DFT results

Cu(111) (clean surface), ordered monolayer of the thiol C11H22S (R-SH → RS* + ½ H2, R = undec-10-enyl), 5.21 molecules per nm², 2 per cell by r²SCAN+rVV10 on rev-vdW-DF2 geometries (remark: not checked against measurements; without the metal adatoms that real thiolates bind) → reaction energy per molecule (from the uncoated surface and the gas, negative if favourable) -2.20 eV
bare α-Al2O3(0001), ordered monolayer of the carboxylic acid C3H6O2 (R-COOH → RCOO* + H*, R = ethyl, H* on a surface anion), 5.11 molecules per nm², 1 per cell by BEEF-vdW on rev-vdW-DF2 geometries (remark: not checked against measurements) → reaction energy per molecule (from the uncoated surface and the gas, negative if favourable) -2.02 eV
W(110) (clean surface), ordered monolayer of the thiol C12H26S (R-SH → RS* + ½ H2, R = dodecyl), 4.04 molecules per nm², 2 per cell by optB88-vdW on rev-vdW-DF2 geometries (remark: not checked against measurements) → reaction energy per molecule (from the uncoated surface and the gas, negative if favourable) -3.65 eV
bare (001) surface of the monoclinic polymorph of HfO₂, ordered monolayer of the carboxylic acid C19H38O2 (R-COOH → RCOO* + H*, R = octadecyl, H* on a surface anion), 3.79 molecules per nm², 1 per cell by BEEF-vdW on rev-vdW-DF2 geometries (remark: not checked against measurements; includes a rearrangement of the surface) → reaction energy per molecule (from the uncoated surface and the gas, negative if favourable) -2.84 eV